HfTi₂VO₈ (Cmmm, No. 65), -1.6% (010) biaxial strain / PBE / total magnetic moment per atom 0.08 μB per atom
LiFeF₃ (P2₁3, No. 198) / PBEsol / total magnetic moment per atom 0.80 μB per atom
CoRh2 (Fm-3m) / optB88-vdW / total magnetic moment per atom 0.97 μB per atom
RhCo (R3̄m, No. 166), +2% uniaxial deformation along [11̄00], cell otherwise fixed / PBEsol / total magnetic moment per atom 1.08 μB per atom